According to ωB97X-D3(BJ), the first-order saddle point on the gas-phase protolysis pathway from Hf(CH3O)3F + CH3OH to Hf(CH3O)4 + HF (reaction path with spin multiplicity 1) has a breaking Hf–F bond length of 2.38 Å, a bond order (Mayer) of the Hf–F bond undergoing cleavage of 0.31, a breaking H–O bond length of 1.32 Å, a bond order (Mayer) of the H–O bond undergoing cleavage of 0.31, a length of the forming Hf–O bond of 2.08 Å and a Mayer bond index for the forming Hf-O bond of 0.66. According to ωB97X-D3(BJ), the gas-phase protolysis HfH3F + H2 → HfH4 + HF has a r(Hf–F) of the reacting bond in the first reactant of 1.89 Å, a first-reactant Mayer bond order for the Hf–F bond that undergoes reaction of 1.04, a Hirshfeld partial charge on the Hf atom of the first reactant of 0.81 e, a bond length r(H–H) for the reacting bond of reactant 2 of 0.76 Å and a Mayer bond order for the H-H bond of the second reactant that undergoes reaction of 1.00.